At the r2SCAN+rVV10 level, the reaction Al-O + H2 → Al-H + H-O of one molecule with one Al-O bond in a-LaAlO3 (pristine network, typical Al–O bond of 1.76 Å (attacked Al: 4 O, leaving O: 2 Al, 1 La at 113° and 125° to the bond)) (remark: a learned potential made the glass) shows an atoms-in-molecules (AIM) charge on the Al undergoing attack of 2.46 e and a leaving O Bader charge of -1.62 e.
At the r2SCAN+rVV10 level, the reaction Al-O + H2 → Al-H + H-O of one molecule with one Al-O bond in a-HfAl2O5 (one typical site with d(Al–O) = 1.82 Å, CN(attacked Al) = 5 O, CN(leaving O) = 3 Al, ∠Al–O–Al = 98° and 132° to this bond, no molecule present yet) (remark: a learned potential made the glass) shows an atoms-in-molecules (AIM) charge on the Al undergoing attack of 2.52 e and a leaving O Bader charge of -1.66 e.